First-principles data

Calculations on a neutral B vacancy (V(B)) (site 1 of 2) in monoclinic Ca4PrB3O10 [Cm] (36-atom supercell) with mBEEF yield a total magnetization of the cell of 3 μB and a largest single-site spin moment (m_max) of 1.651 μB.
Calculations on the (10-10) face of trigonal yttrium scandium selenide YScSe2 [P-3m1] (9.9 Å thick film) with DFT-LDA (remark: doubtful) yield a N(E) within ~0.2 eV of E_F of 0.738 states/eV per atom.
With HSE12s, we obtain for the (110) face of tetragonal manganese tin telluride MnSn4Te5 [I4] (13.8 Å thick film) (remark: not the ground state) a net magnetization of 0.5 μB/atom.
With LAK, we obtain for the (001) surface of PbPo [Fm-3m] (13.1 Å film) an electron affinity (EA) of 3.5 eV.
With r²SCAN, we obtain for InPd4Sb3 [Imm2] a lattice constant a of 4.074 Å, a cell parameter along the b axis of 11.35 Å, a c of 7.047 Å, a theoretical density of 9.230 g/cm^3, a mean nearest-neighbour (NN) spacing of 2.714 Å and a shortest nearest-neighbor distance of 2.691 Å.
With HISS, we obtain for the (10-11) face of Nb6Ni7 μ phase (12.4 Å thick film) a N(E) within ~0.2 eV of E_F of 0.709 states/eV per atom.
With HSE, we obtain for the (001) face of monoclinic MnSe2O5 [C2/c] (10.2 Å thick film) an E_vac − E_VBM of 6.3 eV.
Calculations on the (001) face of orthorhombic BiF2Cl [Cmcm] (10.8 Å thick film) with vdW-DF3-opt1 (remark: doubtful: it includes the strain energy of another functional's geometry) yield a surface energy γ of 0.5 J m-2.